First-principles data

| compound | space group | case | theory | remark | result |
|---|---|---|---|---|---|
| MoC | P-6m2 | dissolved Cd, rich limits set by the pure elements or spontaneous vacancies, ignoring other compounds | PBEsol on r²SCAN geometries | the same calculation in r2SCAN missed its lab check | Mo-rich equilibrium activation enthalpy of diffusion via V_Mo, with its most stable site as the zero of energy 9.13 eV; equilibrium activation energy for diffusion by the Mo vacancy mechanism, relative to its most stable site (C-rich limit) 8.67 eV |
| Ni3Si | Pm-3m | - | DFT-r2SCAN | - | compression modulus 240 GPa |
| La- and Mo-codoped o-Hf0.5Zr0.5O2 (Pca2₁), La at 12.5% and Mo at 6.25% of the cation sublattice | - | fully relaxed, single Hf13Zr13La4Mo2O64 SQS | r²SCAN+rVV10 | - | effective coordination number of Mo 4.8; mean bond length around Mo 1.878 Å; effective coordination number of O 3.0; mean bond length around O 2.119 Å |
| clean Cu2O(111) surface | - | surface Cu atom (bonded to O, and to F of the adsorbate; 0.7 Å below the adsorbate-free surface's top heavy atom) beside reacted HF (split into F (on Cu) and H (on O)), adsorbed at a surface density of 0.81 × 10¹⁴ per cm² | PBEsol ΔSCF on r²SCAN+rVV10 geometries | its lab check passed, but had no case like this; another termination may be more stable; the surface is metastable, as it has a lower form; includes a rearrangement of the slab; its calibration, in a metal, may not carry over; other products may be lower; less sure for a transition metal in a compound | Cu 2p3/2 core-level binding energy (CLBE, from the surface's pre-adsorption vacuum level, aligned to one measured peak) 937.37 eV |
| atomic I adsorbed on Si-terminated Mo3Si(110) precovered with 5.9 I per nm² | - | A = 1.35 nm² | RPBE//rev-vdW-DF2 | the same calculation in rev-vdW-DF2 missed its lab check on clean surfaces | E_ad (negative = bound) -0.45 eV; E_ads − E_ads(clean surface), positive if weaker 1.57 eV |
| OH on S's site in free-standing monolayer GeS (puckered) | - | - | DFT-HSE06 | such sites, shapes and spins missed their lab check | net magnetic moment from spin at q = +1 0.0 Bohr magnetons; net magnetic moment from spin at q = 0 1 Bohr magnetons; net magnetic moment from spin at q = -1 0.0 Bohr magnetons |
| pristine RuO2(110) | - | ordered monolayer of the alcohol C8H18O (R-OH → RO* + H*, R = octyl, H* on a surface anion), molecular coverage 2.55 nm⁻², 1 per periodic cell | BEEF-vdW on rev-vdW-DF2 geometries | not checked against measurements; r2SCAN+rVV10's magnetism here may be an artefact; without spin, though the layer may be magnetic | energy change per molecule on reaction of the gas with the uncoated surface (negative if energy is released) -1.88 eV |
| amorphous indium gallium zinc oxide with an atomic ratio of In:Ga:Zn = 3:1:2 | - | O atom (bonded to 2 In and 2 Zn; 3.87 Å from the defect) at interstitial H (charge +1; as a hydroxyl; nearest metals In at 2.4 Å, In at 2.4 Å, Ga at 2.4 Å, Zn at 2.6 Å and Zn at 3.2 Å) | DFT-r2SCAN | such values missed their lab check; a learned potential made the glass; the sign means little, as η is near 1 | NQCC C_Q for ¹⁷O 2.10 MHz; quadrupolar asymmetry 0.90 |
| transition state of the gas-phase reaction MoH2Cp2 + cyclo[NHSiH2NHSiH2] → MoH(cyclo[NSiH2NHSiH2])Cp2 + H2 | - | singlet path; second reactant: a molecular model of a silazane ring of two Si; surface modeled: silicon nitride | ωB97X-D3(BJ) | - | breaking Mo–H bond length 1.84 Å; Mayer bond order (MBO) of the Mo–H bond being broken 0.54; breaking H–N bond length 1.35 Å; Mayer bond order (MBO) of the H–N bond being broken 0.28; bond-forming Mo···N distance 2.18 Å; Mayer bond order (MBO) of the Mo–N bond being formed 0.48 |
| otherwise H-covered AlN(0001) | - | reaction GeH4(g) + NH2* → NH(GeH3)* + H2(g) (exchange with a surface group; the two bonds swap partners) at a surface Al atom, H on three top atoms in four, a neighbouring Al bears H, 1.00 nm² cell | ωB97M-V//r²SCAN+rVV10 | not checked against measurements; a higher saddle may lie on the way; a lower path may exist; the surface rearranged as it relaxed | surface reaction barrier from the adsorbed reactant, E_act 3.57 eV; TS energy vs. separated reactants 2.70 eV; activation energy of the reverse reaction starting from the adsorbed products 2.77 eV |
| a-Al2O3 (7.2 F/nm²) | - | etch step *AlF2 + *O + HF(g) + H2O(g) → *AlF2-F + *O-H + H2O(g), where F is shared with Al (HF splitting its H-F bond over AlF2 and O, with H2O as the proton's relay), Al site, starting bond distances to F/F/O/O = 1.65/1.72/1.79/1.82 Å, 1.11 nm² cell | r²SCAN+rVV10 | one patch of a glass that a learned potential made; one site of one small amorphous model; the surface is metastable, as it has a lower form | HOMO level of the slab before the etch step (E_vac = 0) -8.38 eV; E_LUMO (slab, before reaction, vs. vacuum) -3.91 eV |
| Cu substituting for one Ti atom 4.2 Å below the (100) surface of TiN | - | - | r²SCAN+rVV10 on rescaled rev-vdW-DF2 geometries | the same calculation in rev-vdW-DF2 missed its lab check on pure metals | E_f(Cu_Ti) with respect to solid Cu and Ti 4.61 eV |
| amorphous indium gallium zinc oxide with an atomic ratio of In:Ga:Zn = 3:2:1 | - | O atom (of a hydroxyl; neighbours Ga at 2.05 Å (which has 5 O), In at 2.25 Å (3 O), In at 2.28 Å (6 O); H at 1.021 Å; 1.02 Å from the defect) at interstitial H (charge -1; as a hydroxyl; nearest metals Ga at 2.3 Å, Ga at 2.5 Å, In at 2.6 Å, In at 3.1 Å and In at 3.2 Å) | DFT-r2SCAN | such values missed their lab check; a learned potential made the glass; metals trap two of the electrons, and in HSE06 such forms are almost never as stable as charge +1; includes a lasting rearrangement of the glass; the sign means little, as η is near 1 | NQCC C_Q for ¹⁷O -5.17 MHz; quadrupolar asymmetry 0.94 |
| elementary step SiH2N(C(CH3)(NCH3))(CH3)* → H* + SiHN(C(CH3)(NCH3))(CH3)* on Ni/Si-terminated NiSi(010), axis setting b < a < c | - | - | rev-vdW-DF2 | the surface itself rearranges; the saddle is mainly another motion than the bond's breaking | d_TS(Si-H), breaking bond 1.77 Å; imaginary frequency of the transition state (magnitude, rigid slab) 357 cm⁻¹; q_Bader(ads) at the TS -1.24 e; ZPE correction to E_a,fwd -0.04 eV |
| GeSe with an amorphous structure | - | one H2O molecule, guest at the saddle point, in the migration bottleneck of one glass model, centred 1.98 Å from the nearest atom before gas insertion, tightest contact H to Se 2.06 Å | r²SCAN+rVV10 | a learned potential made the glass; a lower path may be missing | highest harmonic frequency of the guest (host atoms fixed) 3630 cm⁻¹; 2nd highest guest harmonic frequency in the frozen-host approximation 3260 cm⁻¹; 3rd highest harmonic frequency of the guest (host atoms fixed) 1560 cm⁻¹; guest harm. vib. freq. (4th highest, glass fixed) 550 cm⁻¹; guest harm. vib. freq. (5th highest, glass fixed) 440 cm⁻¹; guest harm. vib. freq. (6th highest, glass fixed) 360 cm⁻¹ |
| amorphous indium gallium zinc oxide with an atomic ratio of In:Ga:Zn = 5:1:6 | - | O atom (bonded to 2 In and 2 Zn; to 2 In and 1 Zn without the defect; 2.75 Å from the defect) at an O vacancy holding one H (charge -1; as H on metal; the missing O was bonded to 2 In and 2 Zn; nearest metals Zn at 2.0 Å, In at 2.0 Å, Zn at 2.2 Å, In at 2.4 Å and Zn at 3.1 Å) | LAK on r²SCAN geometries | such values missed their lab check; a learned potential made the glass; it may ionize in a larger cell; metals trap two of the electrons, and in HSE06 such forms are almost never as stable as charge +1 | NQCC C_Q for ¹⁷O 3.11 MHz |
| silicon vacancy close to the Si(111)/SiO2 interface | - | 4.9 Å into Si from interface 1, 4-fold Si-coordinated site | DFT-HSE06 | one site in one model | total spin magnetic moment (q = +2) 0.00 Bohr magnetons; d(Si–Si), shortest across the vacancy in the +2 charge state 3.16 Å |
| short-circuited IrO2(100)/Hf0.5Zr0.5O2(001)/IrO2(100) capacitor with a polar Pca2_1 film and O-terminated electrodes | - | 8 cation planes thick, ordered alloy, rutile IrO2 strained to fit the film, abrupt single-domain model, polarization counted from cubic fluorite, with 1 O added for each outermost cation at its top interface, polarized away from the top interface | PBEsol on r²SCAN+rVV10 geometries | not checked against measurements; the film became distorted at an interface; the reference film became distorted at an interface; includes any change in the interface's reconstruction | oxidation energy of the stoichiometric interface (relative to O2 at 0 K, uncorrected) 0.53 eV per O added |
| bare molybdenum (110) substrate | - | band of the C-C stretch of CH bonded to two C and Mo (mixed with the bend of CH bonded to two C and Mo; bend of CH bonded to two C and two Mo; the 2nd highest in wavenumber of 3 such; 2 modes per cell) at the reacting site after the step aniline → NHPh* + H* (aniline dissociates at a bond to H), simulation cell of 1.1 nm² | r²SCAN+rVV10 | such values missed their lab check in r2SCAN+rVV10; the product may have lower forms | lowest harmonic normal-mode frequency within the band 1329 cm⁻¹; ω_harm (highest mode of the band) 1350 cm⁻¹ |
| BN | F-43m | Si on B's site, charge 0, spin 1/2, about C3v symmetry | DD-PBE0 on HSE06 geometries | this charge is never the stable one; the cell is far too small for this state | net unpaired spin on all boron atoms combined 0.69 electrons; net unpaired spin on all nitrogen atoms combined 0.26 electrons; net unpaired spin on all silicon atoms combined 0.04 electrons |
| zinc-blende SiGe | F-43m | B on Ge's site next to interstitial F, an ordered alloy, charge -1, spin 1/2, about Cs symmetry, nucleus: Ge with 4 Si at 2.40 to 2.41 Å, 3.25 Å from the atom with the most spin | PBEsol on HSE06 geometries | this charge is never the stable one; probably depends on the cell's size | integrated spin magnetization in the atom's Voronoi volume 0.020 electrons |
| solid Lu(C15H26NSi)(C4H14NSi2)2 (C15H26NSi has SMILES Cc1c(C)c(C)[c-]([Si](C)(C)N2CCCC2)c1C, C4H14NSi2 has SMILES C[SiH](C)[N-][SiH](C)C) | - | 4 formula units per primitive cell of the P21/c molecular crystal | rev-vdW-DF2 | - | average Lu-N bond distance 2.327 Å; average Lu-C bond distance 2.628 Å; min. intermol. C-H dist. 2.69 Å; closest intermolecular H···H contact 2.17 Å; min. intermol. Si-H dist. 3.33 Å |
| gaseous Sb(NHMe)3 | - | name: tris(methylamido)antimony | B2GP-PLYP-D3(BJ)//ωB97X-D3(BJ) | not checked against measurements | vertical ionization potential 8.07 eV; ionization energy (adiabatic) 7.51 eV |
| glassy InGaZnO4 | - | O atom (bonded to 3 Ga; 3.97 Å from the defect) at an O vacancy (charge +2; the missing O was bonded to 1 In and 2 Zn; nearest metals Zn at 2.0 Å, In at 2.2 Å, Zn at 2.4 Å, Ga at 2.7 Å and Ga at 2.7 Å) | DFT-r2SCAN | such values missed their lab check; a learned potential made the glass | NQCC C_Q for ¹⁷O 4.98 MHz; quadrupolar asymmetry 0.46 |
| the gas-phase addition Mo((CH3)3CN)2Cl2 + HI → Mo((CH3)3CNH)((CH3)3CN)Cl2I | - | - | ωB97X-D3(BJ) | - | q(Mo) (Hirshfeld, reactant 1) 0.70 e; length of the reacting H–I bond in the second reactant 1.61 Å; Mayer bond index for the H-I bond that reacts in the second reactant 0.99 |
| CuCl2(001) | - | reaction Cu* + 2 Cl* + 2 CH3COOH(g) → Cu vacancy + Cu(CH3COO)2(g) + 2 HCl(g) at a top Cu atom (originally bonded to 4 Cl), 1.67 nm² cell | rev-vdW-DF2//r²SCAN+rVV10 | r2SCAN+rVV10 missed its lab check on which materials etch; a lower magnetic state may exist; its electronic state is in doubt | ΔE_overall per atom removed 3.07 eV |
| In-Zn-O in the amorphous phase (In:Zn at. ratio 1:5) | - | Zn atom (bonded to 4 O; 2.39 Å from the defect) at an O vacancy (charge +2; the missing O was bonded to 4 Zn; nearest metals Zn at 1.7 Å, Zn at 2.4 Å, Zn at 2.7 Å, Zn at 2.9 Å and In at 3.1 Å) | LAK on r²SCAN geometries | such values missed their lab check; a learned potential made the glass; includes a lasting rearrangement of the glass | ⁶⁷Zn quadrupole coupling C_Q (eQV_zz/h) 19.2 MHz |
| the reaction CH3CH2I* → C2H5* + I* on Rh(111) precovered with 1.9 (Cp) per nm² | - | 1.57 nm² cell | RPBE//rev-vdW-DF2 | any barrier to entering the layer is left out | apparent activation barrier, referenced to the gas-phase reactant 0.66 eV |
| Pd2Si | P-62m | vacancy-assisted Mg migration, substituting for Pd, as a complex with a vacant Pd site | optB86b-vdW on r²SCAN geometries | not checked against measurements; the whole cell distorts, so it may depend on the cell's size; activation energies built on it missed their lab check | migration barrier within the (001) plane 1.35 eV; upper bound on the migration barrier for three-dimensional diffusion 1.56 eV; maximum saddle-point energy of the dopant-moving jumps, with the lowest dopant–vacancy pair as zero 0.64 eV |
| initially bare monoclinic HfO2(-111), after adding 10.7 HF per nm² | - | one impact of a neutral 25 eV Ar atom, incident along the normal, aimed at a point 0.1 Å from the highest Hf atom, on a line that passes 1.08 Å from F 1.5 Å above the top and 1.79 Å from F 0.9 Å above the top, slab at 0 K, depths below the host's highest atom, negative above it | r²SCAN molecular dynamics | one trajectory, not a mean | distance from the projectile to the nearest atom at 44 fs 2.13 Å; distance from the projectile to the nearest atom at 57.5 fs 2.90 Å; distance from the projectile to the nearest atom at 71 fs 3.55 Å; distance from the projectile to the nearest atom at 83.6 fs 4.10 Å |
| C adatom on Ag(110) | - | - | transition-state theory on RPBE with r²SCAN+rVV10's prefactor | the same calculation in r2SCAN+rVV10 missed its lab check on barriers; the adatom is metastable, as it's lower once it enters or rearranges the surface | site-to-site jump frequency per path along the easiest direction at 25 °C 4.4e+09 s⁻¹; site-to-site jump frequency per path along the easiest direction at 100 °C 1.9e+10 s⁻¹; site-to-site jump frequency per path along the easiest direction at 250 °C 9.7e+10 s⁻¹; site-to-site jump frequency per path along the easiest direction at 400 °C 2.4e+11 s⁻¹ |
| amorphous Ga-Zn oxide (Ga:Zn = 1:1) | - | Zn atom (neighbours O at 1.93, 1.99 and 2.06 Å; nearest metal Ga at 2.86 Å; 2.28 Å from the defect) with the most spin in its sphere at an O vacancy holding one H (charge 0; as H on metal; the missing O was bonded to 2 Ga and 1 Zn; nearest metals Ga at 1.7 Å, Ga at 1.9 Å, Zn at 2.3 Å, Zn at 3.0 Å and Zn at 3.3 Å) | HSE06 on r²SCAN geometries | a learned potential made the glass; it may ionize in a larger cell; this form is never the stable one in HSE06 | spin-up minus spin-down s-electron count in the atomic PAW sphere 0.080 electrons; on-site p spin magnetisation within the PAW radius 0.054 electrons; local d spin magnetization in the PAW sphere 0.005 electrons |